hydrogen adatom on Al-terminated RuAl(100) bearing 11.2 preadsorbed hydrogen atoms per square nanometre, surface cell area 1.61 nm² by rev-vdW-DF2 (remark: this method missed its lab check on clean surfaces; the clean surface's cell may differ in width) => change in adsorption energy from the clean surface (positive if weaker) -0.04 eV
AlI3 on Al3Ti(110) with Al termination and an F precoverage of 15.0 per nm², surface cell area 1.4 nm² by optB88-vdW//rev-vdW-DF2 (remark: the same calculation in rev-vdW-DF2 missed its lab check on clean surfaces; the surface itself rearranges; it may split as it lands; an adsorbed state may be short-lived; the layer has a lower arrangement that the search missed; may include a further rebuilding of the surface; it binds differently on the clean surface) => change in adsorption energy from the clean surface (positive if weaker) 1.08 eV
AlCl3 adsorbed on Al/Ni-terminated NiAl(110) precovered with 8.5 CO per nm², 0.94 nm² cell by r2SCAN+rVV10//rev-vdW-DF2 (remark: the same calculation in rev-vdW-DF2 missed its lab check on clean surfaces; it binds differently on the clean surface) => change in adsorption energy from the clean surface (positive if weaker) 1.03 eV
Mo(N(CH3)2)4 adsorbed on Mo(321) precovered with 10.8 NH per nm², surface cell area 1.67 nm² by rev-vdW-DF2 (remark: this method missed its lab check on clean surfaces; an adsorbed state may be short-lived; it binds differently on the clean surface) => change in adsorption energy from the clean surface (positive if weaker) 3.65 eV